Calculations on rhombohedral Fe$_{2}$Co$_{4}$GaSi [#166] with r²SCAN yield a real part of the dielectric function at 633 nm of 17 and an imaginary part of the relative permittivity at 633 nm of 31.

Calculations on monoclinic PtAuGa$_{2}$ [#12] with r²SCAN yield a real part of the dielectric function at 633 nm of -9.0 and an imaginary part of the relative permittivity at 633 nm of 14.

Calculations on Ca2CuZn4Si3 [P-4m2] with r²SCAN yield a real part of the dielectric function at 633 nm of 8.6 and an imaginary part of the relative permittivity at 633 nm of 14.

With r²SCAN, we obtain for Pd2HfIn [P4/mmm] a real part of the dielectric function at 633 nm of -4.3 and an imaginary part of the relative permittivity at 633 nm of 18.

Calculations on MnFeRuSi [F-43m] with r²SCAN yield a real part of the dielectric function at 633 nm of 12 and an imaginary part of the relative permittivity at 633 nm of 23.

Calculations on La3Ir8Sn [R3m] with r²SCAN yield a real part of the dielectric function at 633 nm of -11 and an imaginary part of the relative permittivity at 633 nm of 31.

With r²SCAN, we obtain for Mg2Ag2Zn3 [C2/m] a real part of the dielectric function at 633 nm of -16 and an imaginary part of the relative permittivity at 633 nm of 17.

Calculations on cubic Ba$_{4}$LaSn$_{3}$O$_{12}$ [#229] with r²SCAN yield a real part of the dielectric function at 633 nm of 3.3 and an imaginary part of the relative permittivity at 633 nm of 0.20.

With r²SCAN, we obtain for CaWB4 [P6/mmm] a real part of the dielectric function at 633 nm of -0.97 and an imaginary part of the relative permittivity at 633 nm of 13.

Calculations on Mn2CoNi [P4/mmm] with r²SCAN yield a real part of the dielectric function at 633 nm of 3.8 and an imaginary part of the relative permittivity at 633 nm of 17.

With r²SCAN, we obtain for Ba2NiAgN [P4/mmm] a real part of the dielectric function at 633 nm of 1.2 and an imaginary part of the relative permittivity at 633 nm of 9.1.

With r²SCAN, we obtain for cubic ScNi$_{4}$Rh [#216] a real part of the dielectric function at 633 nm of -5.6 and an imaginary part of the relative permittivity at 633 nm of 23.

Calculations on rhombohedral SrPdGe$_{2}$ [#166] with r²SCAN yield a real part of the dielectric function at 633 nm of -1.1 and an imaginary part of the relative permittivity at 633 nm of 15.

With r²SCAN, we obtain for tetragonal La$_{2}$CoGaC [#123] a real part of the dielectric function at 633 nm of -7.2 and an imaginary part of the relative permittivity at 633 nm of 16.

With r²SCAN, we obtain for triclinic Mg$_{4}$ZnIn$_{5}$ [#2] a real part of the dielectric function at 633 nm of -37 and an imaginary part of the relative permittivity at 633 nm of 22.

With r²SCAN, we obtain for tetragonal YPtGa$_{6}$ [#123] a real part of the dielectric function at 633 nm of -3.0 and an imaginary part of the relative permittivity at 633 nm of 26.